Calculations on a neutral Y vacancy in rhombohedral InSc₄Y₂N₇ (#166) (42-atom simulation cell) with r2SCAN (remark: doubtful: the moment doesn't fit the electron count, so bands are partly filled on this k-mesh) yield a theoretical widest gap near the Fermi level of 0.799 eV and a theoretical gap between filled and empty levels of 0.000 eV.